DFT results

| Formula | Case | Theory | Remark | Result |
|---|---|---|---|---|
| slab model of the monoclinic ZrO₂ (111) surface (P21/c, free-standing, 5 cation layers) | with 1 × (O replaced by 2 Cl) on each face per 49 Å² cell | r²SCAN+rVV10 | not checked against measurements; the k-mesh can miss a band edge | electron affinity from the bulk band edge for the surface with the higher vacuum level 4.43 eV; electron affinity from the bulk CBM at the surface with the lower vacuum level 4.06 eV |
| unsupported 2-cation-layer (010) slab cleaved from ferroelectric o-HfO₂ (Pca21) | polar axis c, bare | one-shot HSE06 on r²SCAN+rVV10 orbitals and geometries | not checked against measurements; the k-mesh can miss a band edge | EA (bulk band edge, mean of both faces) 2.00 eV |